r2SCAN meta-GGA run on V3CP (Cmcm), (100) surface, ending in V3CP over V3CP finished: workfunction = 4.00 eV
r2SCAN meta-GGA run on Ca2Ir2O7 (No. 227), (110) surface, outermost layer 2 O, subsurface CaIr finished: workfunction = 4.90 eV
r2SCAN meta-GGA run on Y6MgIn5 (No. 65), (010) surface, outermost layer Y2In, subsurface In finished: workfunction = 3.62 eV
r2SCAN meta-GGA run on Ni5P2 (No. 185), (0001) surface, outermost layer 3 Ni, subsurface Ni finished: workfunction = 4.48 eV
r2SCAN meta-GGA run on Y3SnC (No. 221), (111) surface, outermost layer Y3Sn, subsurface C finished: workfunction = 3.57 eV
r2SCAN meta-GGA run on Sc4MgPd5 (No. 123), (100) surface, outermost layer Sc4Mg, subsurface 5 Pd finished: workfunction = 3.49 eV
r2SCAN meta-GGA run on Fe3CoSi4 (R3), (01-12) surface, ending in Si over FeSi and Co finished: workfunction = 5.02 eV
r2SCAN meta-GGA run on Zr6O (P-31m), (0001) surface, ending in 3 Zr over 3 Zr finished: workfunction = 4.21 eV
r2SCAN meta-GGA run on La5Ru19P12 (No. 189), (11-20) surface, outermost layer La, subsurface 2 Ru and 2 P finished: workfunction = 3.21 eV
r2SCAN+rVV10 run on AgSn2Sb3 (No. 9), (11-1) surface, outermost layer AgSn, subsurface 2 Sb finished: workfunction = 4.64 eV
r2SCAN meta-GGA run on Ca3Ir4Ge4 (I-43m), (100) surface, ending in 2 Ir over 2 Ge finished: workfunction = 4.91 eV
r2SCAN meta-GGA run on Ba4Sr8Ca (R-3m), (10-11) surface, ending in Sr over Ba, Sr, Sr, Ba, Sr and Ca finished: workfunction = 2.46 eV